r2SCAN run on CsLiH2 (Cmce) finished: ρ = 3.03 g/cc, energy relative to competing phases = -7 meV/atom, crystal binding energy relative to isolated atoms = 2.10 eV/atom
r2SCAN run on EuIr2Sb2 (P4/nmm, no. 129) finished: ρ = 11.99 g/cc, energy relative to competing phases = -3 meV/atom, crystal binding energy relative to isolated atoms = 4.92 eV/atom, DOS at E_F = 0.50 per eV per atom
r2SCAN+rVV10 run on K2LiP (P63/mmc, no. 194) finished: ρ = 1.80 g/cc, energy relative to competing phases = 46 meV/atom, crystal binding energy relative to isolated atoms = 2.22 eV/atom
r2SCAN run on CdO4Rb2Si (I-4, no. 82) finished: ρ = 4.59 g/cc, energy relative to competing phases = 12 meV/atom, crystal binding energy relative to isolated atoms = 4.51 eV/atom
r2SCAN run on AlGeZr2 (Amm2, no. 38) finished: ρ = 6.10 g/cc, energy relative to competing phases = 13 meV/atom, crystal binding energy relative to isolated atoms = 5.49 eV/atom, DOS at E_F = 0.46 per eV per atom
r2SCAN+rVV10 run on niobium monophosphide (Fm-3m, no. 225) finished: ρ = 6.37 g/cc, energy relative to competing phases = 406 meV/atom, crystal binding energy relative to isolated atoms = 5.88 eV/atom, DOS at E_F = 0.69 per eV per atom [measured: NbP (β-NbP): density 6.48 g/cm³]
r2SCAN run on F6HgK2Sr (P21/c, no. 14) finished: ρ = 4.43 g/cc, crystal binding energy relative to isolated atoms = 3.83 eV/atom
r2SCAN run on Al6Tc (Cmcm, no. 63) finished: ρ = 3.88 g/cc, energy relative to competing phases = 14 meV/atom, crystal binding energy relative to isolated atoms = 4.25 eV/atom, DOS at E_F = 0.22 per eV per atom [measured: density 3.83 g/cm³ (X-ray)]
PBE run on B2BaIr3 (P6/mmm, no. 191) finished: ρ = 14.10 g/cc, energy relative to competing phases = 59 meV/atom, crystal binding energy relative to isolated atoms = 6.43 eV/atom, DOS at E_F = 0.21 per eV per atom
PBE run on YRe4Si2 (Cmmm) finished: ρ = 12.63 g/cc, crystal binding energy relative to isolated atoms = 6.82 eV/atom, DOS at E_F = 0.67 per eV per atom
r2SCAN+rVV10 run on Ba2Ga2IrPt (P-6m2, no. 187) finished: ρ = 8.57 g/cc, energy relative to competing phases = 79 meV/atom, crystal binding energy relative to isolated atoms = 4.68 eV/atom, DOS at E_F = 0.80 per eV per atom
PBEsol run on BaGe2KO7Sc (Cc, no. 9) finished: ρ = 4.67 g/cc
r2SCAN+rVV10 run on InPa3 (I4/mmm, no. 139) finished: ρ = 13.86 g/cc, crystal binding energy relative to isolated atoms = 5.83 eV/atom, DOS at E_F = 1.83 per eV per atom
r2SCAN+rVV10 run on CaPt2Ge2 (P4/nmm) finished: ρ = 10.32 g/cc, energy relative to competing phases = -43 meV/atom, crystal binding energy relative to isolated atoms = 5.34 eV/atom, DOS at E_F = 0.42 per eV per atom
r2SCAN run on Mo2ReSi6 (I4/mmm) finished: ρ = 7.62 g/cc, energy relative to competing phases = 58 meV/atom, crystal binding energy relative to isolated atoms = 5.59 eV/atom, DOS at E_F = 0.25 per eV per atom
r2SCAN+rVV10 run on N2SbTh2 (I4/mmm, no. 139) finished: ρ = 9.07 g/cc, crystal binding energy relative to isolated atoms = 6.83 eV/atom, DOS at E_F = 0.18 per eV per atom [measured: density 9.17 g/cm³ ((Na0.25Bi0.75)2O2Cl type, X-ray density)]
PBEsol run on Ge5O14Pb3Zn (C2, no. 5) finished: ρ = 6.86 g/cc
r2SCAN+rVV10 run on half-Heusler RuSbV (F-43m, no. 216) finished: ρ = 8.46 g/cc, energy relative to competing phases = 29 meV/atom, crystal binding energy relative to isolated atoms = 5.11 eV/atom
r2SCAN run on HoRhZn (Pnma) finished: ρ = 10.07 g/cc, energy relative to competing phases = -19 meV/atom, DOS at E_F = 0.41 per eV per atom
PBE run on hcp scandium (P63/mmc, no. 194), no spin finished: ρ = 3.03 g/cc, crystal binding energy relative to isolated atoms = 4.12 eV/atom, DOS at E_F = 2.09 per eV per atom [measured: Sc (P63/mmc): cohesive energy 377.8 kJ/mol, or 3.916 eV per atom (heat of sublimation); Sc (hexagonal, P63/mmc): density 2.989 g/cm³]
r2SCAN run on actinium mononitride (Fm-3m, no. 225) finished: ρ = 9.45 g/cc, crystal binding energy relative to isolated atoms = 5.45 eV/atom
r2SCAN run on LiGdCu2As2 (P-3m1) finished: ρ = 7.37 g/cc, energy relative to competing phases = -12 meV/atom, crystal binding energy relative to isolated atoms = 4.00 eV/atom, DOS at E_F = 0.04 per eV per atom
r2SCAN run on half-Heusler ZrNiSn (F-43m) finished: ρ = 7.81 g/cc, crystal binding energy relative to isolated atoms = 5.29 eV/atom [measured: density 7.81 g/cm³ (MgAgAs type, X-ray density, X-ray powder diffraction)]
r2SCAN run on AcGaGe (P-3m1, no. 164) finished: ρ = 7.90 g/cc, crystal binding energy relative to isolated atoms = 4.20 eV/atom, DOS at E_F = 0.219 per eV per atom